Crystal & Space group & System & Theory & Remark & Ionization energy [eV] & experiment \\
\hline
Ga$_{2}$BSbAs$_{2}$ (11-20) & P3m1, trigonal & 9.7 Å film & r²SCAN+D3(BJ)-ATM & - & 4.99 & - \\
potassium gold chloride (KAuCl₄) & No. 140 & (1 0 0) facet, 7.1 Å thick film & DFT-LDA & - & 7.11 & - \\
Al$_{2}$InP$_{2}$As (11-20) & P3m1, trigonal & 6.0 Å film & HSE06@PBE & - & 5.81 & - \\
Al$_{3}$GaO$_{6}$ (11-20) & R-3, rhombohedral & 9.8 Å film & GGA-PBEsol & - & 7.65 & - \\
Ti$_{2}$N$_{2}$ClBr & Pmm2, orthorhombic & sheet, 3 layers & r²SCAN+rVV10 & doubtful & 5.74 & - \\
MgTe & - & (11-20) film, about 9 Å thick & HSE06 hybrid DFT & - & 6.49 & - \\
In$_{2}$O$_{3}$ (0001) & P3$_{1}$21, trigonal & 9.8 Å film & HSE06+D3(BJ) & - & 7.96 & In2O3 (Ia-3): ionisation energy 8.15 eV \\
wurtzite CdTe (10-10) & - & 15.8 Å film & MS2 & - & 5.38 & CdTe (F-43m): ionisation energy 5.78 eV \\